DFT results

Formula  System  Method  Remark  Result
clean C54-TiSi2(001)  surface Ti atom (bonded to 8 Si, and to I of the adsorbate; level with the adsorbate-free surface's top heavy atom; one of 2 alike) beside intact adsorbed SiH2I2, coverage 0.64 × 10¹⁴ cm⁻²  r2SCAN on r2SCAN+rVV10 geometries  the thin slab distorts; the surface is metastable, as it has a lower form; at best metastable, as a reacted form is lower  Bader charge of Ti (ground state) 1.23 e; Bader charge of Ti (with the core hole, counting its charge) 0.83 e
bare TiN(100)  surface Ti atom (bonded to H and 5 N; 0.1 Å above the adsorbate-free surface's top heavy atom) beside reacted tBuCOOH (split into C5H9O2 (on Ti) and H (on Ti)), coverage 0.86 per nm²  r2SCAN on r2SCAN+rVV10 geometries  other products may be lower  Bader charge of Ti (ground state) 1.89 e; Bader charge of Ti (with the core hole, counting its charge) 1.51 e
rutile (TiO2)  yttrium atom occupying a titanium lattice site (YTi), charge -1, atom: Ti with 6 O at 1.89 to 2.00 Å, 3.0 Å from the defect  r2SCAN  -  Bader charge of Ti (ground state) 2.32 e; change in the Bader charge of Ti (from the perfect crystal) -0.02 e
one Ti atom on free-standing graphene with a Stone-Wales defect  where it lands  r2SCAN+rVV10  -  Bader charge of Ti 1.42 e; Hirshfeld moment of Ti 0.00 μB; net spin moment 0 μB; shortest Ti-C distance 2.00 Å